Simulation summary

Formula & Space group & System & Method & E_vac − E_CBM [eV] \\
\hline
ordered MoSe1.5S0.5(0001) slab & P-6m2 & top layer Se, then Mo, Se and S, from the bulk band edges & HSE06 & 4.72 \\
Ba2GeP2(010) slab & P2_1/c & top layer Ge, then 2 P, from the bulk band edges & r2SCAN+rVV10 & 3.09 \\